First-principles data

r²SCAN run on Ni4CuAl3 [No. 123] finished: resistivity ρ at 300 K = 7.0 uOhm cm
r²SCAN run on RhCu2Al3 [Cmmm] finished: resistivity ρ at 300 K = 8.7 uOhm cm
GGA-PBEsol run on TiSe [Pm-3m] finished: resistivity ρ at 300 K = 26.7 uOhm cm
r²SCAN run on AgPdCuSn [No. 119] finished: resistivity ρ at 300 K = 10.5 uOhm cm
r²SCAN run on Ti3N [No. 182] (remark: doubtful) finished: resistivity ρ at 300 K = 89.3 uOhm cm
GGA-PBEsol run on Co2Ge2Si [No. 164] finished: resistivity ρ at 300 K = 45.1 uOhm cm
GGA-PBEsol run on TiNbZn [No. 44] finished: resistivity ρ at 300 K = 26.6 uOhm cm
GGA-PBEsol run on TaTiSi2P2 [No. 99] finished: resistivity ρ at 300 K = 20.5 uOhm cm